The (10-11) surface of rhombohedral AgCSO3F3 (silver trifluoromethanesulfonate) (R-3) (terminated by F over AgO, from the bulk band edges) was studied in HSE, where its IP equals 7.61 eV.
a monoclinic URbO3Cl(100) slab (P2_1/m) (terminated by Rb over O, from the bulk band edges) was studied in r²SCAN, where its IP equals 5.82 eV.
a monoclinic ErLaS3(001) slab (P2_1/m) (terminated by La over S, from the bulk band edges) was studied in HSE (remark: 4f levels left out), where its IP equals 5.04 eV.
Within r²SCAN, the (0001) surface of rhombohedral ZnGeF6 (zinc hexafluorogermanate) (R-3) (terminated by a half layer of Zn over 3 F, from the bulk band edges) is found to have an IP of 10.97 eV.
a monoclinic OsPr2NaO6(010) slab (P2_1/c) (terminated by O over O and Pr, from the bulk band edges) was studied in r²SCAN (remark: 4f levels left out), where its IP equals 4.99 eV.
a triclinic WCu2O4(01-1) slab (P-1) (terminated by a half layer of Cu over O, from the bulk band edges) was studied in HSE, where its IP equals 6.30 eV.
The (100) surface of Zr6O11 (Pmm2) (ending in Zr3O6 over Zr3O5, from the bulk band edges) was studied in r²SCAN, where its IP equals 3.02 eV.
a monoclinic VTiMnSe2S2(010) slab (Cm) (terminated by VTiMnSe2S2 over VTiMnSe2S2, from the bulk band edges) was studied in HSE, where its IP equals 5.82 eV.
Within r²SCAN+U, a trigonal NiMgBaF6(10-12) slab (P-31c) (terminated by 4 F over MgNi, from the bulk band edges) is found to have an IP of 7.56 eV.
Within r²SCAN, the (110) surface of Sr2MgRhO6 (I4/m) (ending in Sr2O2 over O, from the bulk band edges) is found to have an IP of 4.53 eV.
a monoclinic Cu2TeS3(110) slab (Cc) (terminated by S over Te and CuS, from the bulk band edges) was studied in HSE, where its IP equals 5.67 eV.
a monoclinic VAgSrO4(101) slab (P2_1/m) (terminated by O over 3 O, from the bulk band edges) was studied in HSE, where its IP equals 7.00 eV.
a monoclinic Sr4GaCN5(100) slab (P2_1/c) (terminated by N over C, from the bulk band edges) was studied in r²SCAN, where its IP equals 5.09 eV.
a triclinic Zr3Y4O12(01-1) slab (P-1) (terminated by O over O, O, O and O, from the bulk band edges) was studied in HSE, where its IP equals 7.19 eV.
a monoclinic In2Cu2Se3S(20-1) slab (C2) (terminated by Cu over S, from the bulk band edges) was studied in r²SCAN, where its IP equals 5.20 eV.
a calcium metagermanate wollastonite(001) slab (terminated by O over Ca and GeO, from the bulk band edges) was studied in r²SCAN, where its IP equals 6.58 eV.
Within r²SCAN+rVV10, a rhombohedral GeAs2Se4(10-17) slab (R-3m) (terminated by a half layer of GeAs2Se2 over Se, from the bulk band edges) is found to have an IP of 4.99 eV.
The (10-14) surface of rhombohedral Al2(SeO4)3 (aluminum selenate) (R-3) (terminated by O over O and AlO, from the bulk band edges) was studied in HSE, where its IP equals 9.52 eV.
Within r²SCAN+U, a h-indium manganite(10-10) slab (P6_3cm) (terminated by O over MnInO, O and MnInO3, from the bulk band edges) is found to have an IP of 5.53 eV.
a monoclinic PbBiO5As(11-1) slab (C2/m) (terminated by Pb over O, from the bulk band edges) was studied in HSE, where its IP equals 5.63 eV.
a triclinic C24H18CuN2O8(101) slab (P-1) (terminated by OH (out of OH2) over C2OH (out of C3OH), C5O2H3 (out of C5O2NH4) and Cu, from the bulk band edges) was studied in HSE, where its IP equals 6.41 eV.
a rhombohedral NdNaSe2(10-11) slab (R-3m) (terminated by a half layer of Na over Se, from the bulk band edges) was studied in HSE (remark: 4f levels left out), where its IP equals 5.50 eV.
Within r²SCAN, a rhombohedral Ba2MgB2O6(01-18) slab (R-3m) (terminated by 2 O over B, from the bulk band edges) is found to have an IP of 4.76 eV.
a monoclinic C6H12CaMnO12(31-1) slab (C2/c) (terminated by H (out of CH4O) over H, HO (out of HO2), a half layer of H2O2, O (out of HO2), CH3O (out of CH4O) and O, from the bulk band edges) was studied in r²SCAN+U+rVV10, where its IP equals 5.14 eV.
The (10-12) surface of hexagonal BaReH9 (barium nonahydridorhenate) (P6_3/mmc) (terminated by H over 2 H and 2 H, from the bulk band edges) was studied in r²SCAN, where its IP equals 6.93 eV.
The (001) surface of orthorhombic Sc2Te3 (scandium(III) telluride) (Immm) (terminated by a half layer of Te over Sc, from the bulk band edges) was studied in r²SCAN+rVV10, where its IP equals 5.42 eV.
The (001) surface of CuAuSeS3 (P21/m) (ending in S over Cu, from the bulk band edges) was studied in HSE, where its IP equals 5.69 eV.
The (0001) surface of alpha-BBO (barium borate) (terminated by Ba over B3O6, from the bulk band edges) was studied in HSE, where its IP equals 6.44 eV.
Within HSE, the (110) surface of cubic MgO (magnesia) (Fm-3m) (terminated by a half layer of MgO over MgO, from the bulk band edges) is found to have an IP of 6.22 eV. Experiment gives MgO (Fm-3m) an ionisation energy of 9.1 eV (UPS).
The (001) surface of orthorhombic BaTi2O5 (barium dititanate) (Pnma) (terminated by O over Ba, from the bulk band edges) was studied in HSE, where its IP equals 7.27 eV.
Within r²SCAN, a wurtzite zinc(II) selenide(21-30) slab (P6_3mc) (terminated by ZnSe over ZnSe, from the bulk band edges) is found to have an IP of 5.90 eV. Experimentally, ZnSe (F-43m) has an ionisation energy of 6.76 eV.
Within HSE, a stannite-type HgCu2GeS4(001) slab (terminated by a half layer of Cu over 2 S, from the bulk band edges) is found to have an IP of 5.39 eV.